compound & case & method & remark & IP [eV] \\
\hline
CaTlSCl & atomically thin sheet, two layers, parallel, Tl over Cl & LAK & doubtful & 7.4 \\